Simulation summary

trigonal Pt3Te4 in #164 was studied in r2SCAN+D4, where its density ρ equals 11.31 g/cm³, its E_hull (compound itself excluded from the hull) equals 142 meV per atom and its D(EF) equals 0.44 per eV per atom.